Simulation summary

Q: What does HSE06 give for delafossite copper aluminum dioxide [#166] (+2% uniaxial strain along [0001], other dimensions held)?
A: The calculated smallest direct gap is 4.032 eV, the energy relative to the unstrained cell is 6.246 meV/atom and the uniaxial stress, positive in tension is 11.06 GPa.

Q: What does r²SCAN give for Ga2AuPd [#123] (remark: doubtful)?
A: The mean Fermi velocity is 9.971 10⁵ m/s.

Task: estimate the HSE06 result for InZn2Y2 [#127].
Answer: volume 23.1 Å³/atom

Task: estimate the mBJ result for AuSr2LiO4 [#123] (-2% biaxial strain in the (001) plane).
Answer: mean electron mass 1.31 m_e